First-principles data

| formula | case | functional | remark | result |
|---|---|---|---|---|
| AlAs (F-43m) with S on 1.56% of the As sites (3.4×10²⁰ cm⁻³) | periodic array of neutral dopants, at the undoped r2SCAN lattice, no spin-orbit coupling | TASK on r2SCAN geometries | the same calculation in HSE06 missed its lab check | Fermi level above the valence band edge 2.648 eV; optical effective mass of the electrons 0.361 m_e; unscreened plasma energy 1.14 eV |
| Si-substituted InN (P63mc, In-site dopant fraction 2.78%, dopant density 8.9×10²⁰ cm⁻³) | periodically doped with neutral impurities, r2SCAN cell parameters from before doping, excluding SOC | r²SCAN | the same calculation in HSE06 missed its lab check | Fermi level above the valence band edge 1.609 eV; rise of the absorption edge 1.700 eV; optical effective mass of the electrons 0.431 m_e; unscreened plasma energy 1.69 eV |
| Al-doped cubic ZnS (F-43m) with 6.25% of the Zn sites substituted (1.6×10²¹ cm⁻³) | periodically doped with neutral impurities, r2SCAN cell parameters from before doping, excluding SOC | TASK on r2SCAN geometries | the same calculation in HSE06 missed its lab check; the Fermi level is uncertain; the sampled k-points may miss some valleys | Fermi level above the valence band edge 4.779 eV; rise of the absorption edge 1.098 eV |
| substitutionally In-doped Zn2SnO4 (P4122) (6.25% of Zn sites, 1.5×10²¹ cm⁻³) | periodically repeated neutral dopants, site with 6 O neighbors and point symmetry 2, r2SCAN lattice constants of the pristine host, no SOC | TASK on r2SCAN geometries | the same calculation in HSE06 missed its lab check; another form is close in energy, and other methods may prefer it | Fermi level above the valence band edge 4.086 eV; rise of the absorption edge 1.192 eV; optical effective mass of the electrons 0.482 m_e; unscreened plasma energy 2.10 eV |
| P63mc phase of InN incorporating 2.0×10²¹ S atoms per cm³ in place of 6.25% of its N atoms | periodically doped with neutral impurities, r2SCAN cell parameters from before doping, excluding SOC | LAK on r2SCAN geometries | the same calculation in HSE06 missed its lab check | Fermi level above the valence band edge 2.355 eV; rise of the absorption edge 2.267 eV; optical effective mass of the electrons 0.559 m_e; unscreened plasma energy 2.22 eV |
| Cl-substituted anatase TiO2 (I41/amd) ([Cl] = 9.1×10²⁰ cm⁻³, 1.56% of O sites) | neutral dopant superlattice, lattice fixed at the undoped r2SCAN value, Cs site, without SOC | TASK on r2SCAN geometries | the same calculation in HSE06 missed its lab check; another form is close in energy, and other methods may prefer it | Fermi level above the valence band edge 3.392 eV; optical effective mass of the electrons 0.973 m_e; unscreened plasma energy 1.14 eV |
| GaP (F-43m) with Se on 1.56% of the P sites (3.9×10²⁰ cm⁻³) | periodic array of neutral dopants, at the undoped r2SCAN lattice, no spin-orbit coupling | r²SCAN | the same calculation in HSE06 missed its lab check; the sampled k-points may miss some valleys | Fermi level above the valence band edge 1.975 eV; optical effective mass of the electrons 0.394 m_e; unscreened plasma energy 1.16 eV |
| tin-doped α-Ga2O3, R-3c, with Sn substituting for 1.56% of the Ga atoms (6.5×10²⁰ /cm³) | periodically doped with neutral impurities, r2SCAN cell parameters from before doping, excluding SOC | TASK on r2SCAN geometries | the same calculation in HSE06 missed its lab check | Fermi level above the valence band edge 5.305 eV; optical effective mass of the electrons 0.396 m_e; unscreened plasma energy 1.50 eV |
| MgZnO2 (Pmc21) with Sb replacing 6.25% of the Zn atoms, i.e. 1.3×10²¹ Sb atoms per cm³ | ordered alloy, charge-neutral dopants repeated periodically, cell at the pristine-host r2SCAN lattice, dopant site symmetry m (Cs), spin-orbit omitted | TASK on r2SCAN geometries | the same calculation in HSE06 missed its lab check; another form is close in energy, and other methods may prefer it; the band is ill-defined, so it's taken as rigid; the Fermi level is uncertain; dopant states pin the Fermi level, so the carrier count is an estimate | Fermi level above the valence band edge 4.715 eV; rise of the absorption edge 0.944 eV |
| In2O3 (Ia-3) with Br on 2.08% of the O sites (9.5×10²⁰ cm⁻³) | periodic array of neutral dopants, at the undoped r2SCAN lattice, no spin-orbit coupling | LAK on r2SCAN geometries | the same calculation in HSE06 missed its lab check | Fermi level above the valence band edge 3.110 eV; rise of the absorption edge 1.209 eV; optical effective mass of the electrons 0.395 m_e; unscreened plasma energy 1.83 eV |
| ZnO (P63mc) with H on 1.39% of the O sites (5.9×10²⁰ cm⁻³) | periodic array of neutral dopants, at the undoped r2SCAN lattice, no spin-orbit coupling | TASK on r2SCAN geometries | the same calculation in HSE06 missed its lab check | Fermi level above the valence band edge 2.858 eV; rise of the absorption edge 0.885 eV; optical effective mass of the electrons 0.431 m_e; unscreened plasma energy 1.37 eV |
| Te-doped InAlP2 (P4̅m2), 1.56% Te_P, 3.4×10²⁰ cm⁻³ | non-SOC calculation, ordered alloy host at its undoped r2SCAN lattice constants, periodic neutral impurity array | TASK on r2SCAN geometries | the same calculation in HSE06 missed its lab check; the sampled k-points may miss some valleys | Fermi level above the valence band edge 2.577 eV; optical effective mass of the electrons 0.507 m_e; unscreened plasma energy 0.962 eV |